Calculated properties

## Ca3Pb [Pm-3m], (110) surface
GGA-PBE results
WF: 2.15 eV

## TlSnBr3 [Cmcm]
r2SCAN+rVV10 results
atomic volume: 32.9 A^3/atom

## Ga<sub>3</sub>AlSe<sub>4</sub> [P3m1, trigonal]
HSE results
calculated E<sub>g</sub> (direct): 2.07 eV

## Hg<sub>2</sub>Zr<sub>5</sub>N<sub>4</sub> [P-3m1, trigonal]
r²SCAN results
calculated density: 9.32 g/cm³
E<sub>compound</sub> − E<sub>competing</sub> phases: 11 meV atom⁻¹
atomisation energy per atom: 5.87 eV/atom
electronic DOS g(E<sub>F</sub>): 0.42 per eV per atom